DFT results

TM gives KMn<sub>2</sub>F<sub>7</sub> [Cmmm] a density of states N(E) averaged over approximately E<sub>F</sub> ± 0.2 eV of 0.134 states/eV per atom, a spin polarisation of the electronic states near the Fermi level of 100 % and a largest atomic spin magnetic moment of 3.707 Bohr magnetons.

DFT (PBEsol) gives Te [Pm-3m] a length of lattice vector a of 3.151 Å, a mass per unit volume of 6.774 g/cm^3 and an average nearest-neighbor distance of 3.151 Å. In experiments on Te (metallic, P3121), the density is 6.25 g/cm³ (293 K).

SevenNet-l3i5 (machine-learned potential) predicts that Zr<sub>4</sub>Pd<sub>5</sub>In [P4/mmm] has a stiffness matrix element C44 of 20.58 GPa and a Poisson's ratio (Hill) of 0.430.

DFT (PBEsol) gives Pd<sub>6</sub>CoIn<sub>2</sub> [C2/m] a magnetic moment per atom of 0.22 μB per atom.

DFT (PBEsol) predicts that PtSbSe [P3m1] has a mass per unit volume of 10.28 g/cm^3, an average nearest-neighbor distance of 2.600 Å, a length of lattice vector a of 3.880 Å, a cell parameter along the c axis of 4.904 Å and a shortest interatomic distance involving Pt of 2.584 Å.

vdW-DF-cx gives VPtS<sub>3</sub>Se [Pm] a density of states N(E) averaged over approximately E<sub>F</sub> ± 0.2 eV of 0.287 states/eV per atom, a spin polarisation of the electronic states near the Fermi level of 69.66 % and a largest atomic spin magnetic moment of 1.124 Bohr magnetons.

DFT-LDA gives TiTa4Fe5 [P4/mmm] a magnetic moment per atom of 0.35 μB per atom.

PET-OMat-S (machine-learned potential) gives In<sub>2</sub>Ga<sub>2</sub>Al<sub>3</sub>Sb<sub>7</sub> [R3m] a stiffness matrix element C44 of 20.68 GPa, a Poisson's ratio (Hill) of 0.271, a theoretical Vickers hardness (H<sub>v</sub>, empirical model) of 3.485 GPa, a longitudinal wave speed c<sub>L</sub> in a polycrystal of 3.896 km s⁻¹, a transverse acoustic velocity v<sub>T</sub> in polycrystalline form of 2.184 km s⁻¹ and a θ<sub>D</sub> from elastic constants of 228.1 K.

optB88-vdW predicts that Ta3NbMo2 [I4/mmm] (I4/mmm order with 56% unlike pairs) (remark: doubtful: it includes the strain energy of another functional's geometry) has an E<sub>form</sub> of -0.12 eV/atom.

rSCAN predicts that Ba<sub>4</sub>CuAuBi<sub>2</sub> [P4/mmm] has an E<sub>form</sub> of -0.80 eV/atom.

DFT (PBEsol) gives Pd<sub>3</sub>Ni<sub>13</sub> [P-6m2] (at 2.5 GPa) a mean atomic volume of 11.1 Å³/atom.

vdW-DF-cx predicts that ZrW<sub>2</sub>TaSi<sub>4</sub> [C2/m] has a density of states N(E) averaged over approximately E<sub>F</sub> ± 0.2 eV of 0.585 states/eV per atom.